{"compound": "C2H5ClZn", "space_group": "Pbca, No. 61", "method": "r2SCAN+rVV10", "density [g cm⁻³]": 2.24}
{"compound": "HfCo4Au", "space_group": "F-43m, No. 216", "method": "DFT (r2SCAN)", "density [g cm⁻³]": 12.8}
{"compound": "Bi2CuMnS5", "space_group": "Cmc21, No. 36", "method": "DFT (r2SCAN)", "density [g cm⁻³]": 5.83}
{"compound": "Au6Ga", "space_group": "R-3, No. 148", "method": "DFT (r2SCAN)", "remark": "elastically unstable", "density [g cm⁻³]": 17}